The N_{i} defect in β-SiC (in the lowest form on its migration path) was studied in PBEsol (remark: a rival form or path lies close; not checked against measurements), where its Ω_rel at q = 0 equals 11.2 Å3.
SiH2I* ⟶ SiHI* + H* at the Si-terminated (011) facet of IrSi (lattice constants b < a < c) was studied in r²SCAN+rVV10//rev-vdW-DF2 (remark: not checked against measurements), where its ΔrE for separately adsorbed species equals -0.35 eV.